Calculated properties

HfSSe (S-Hf-Se from the bottom) on GaSe bilayer in AbbA AcB stacking, sites lettered from the bottom, anions in capitals, strained to a common lattice / LDA (remark: not checked against measurements) / relative energy ΔE referenced to AbbA BaC stacking: 45.88 meV per unit cell / distance from the top atomic plane of the lower layer to the bottom atomic plane of the upper layer: 3.577 Å / potential step (top vacuum minus bottom vacuum): -207.4 mV
S-site-doped 2H-MoS2 (P63/mmc) with an atomic ratio Sb/(S + Sb) of 1% (3.7×10²⁰ cm⁻³), bulk layered crystal, periodic array of neutral dopants, at the undoped r2SCAN+rVV10 lattice, no spin-orbit coupling / r2SCAN on r2SCAN+rVV10 geometries (remark: not checked against measurements) / valence band maximum relative to the Fermi level: 0.221 eV / distance of the Fermi level below the bottom of the conduction band: 1.214 eV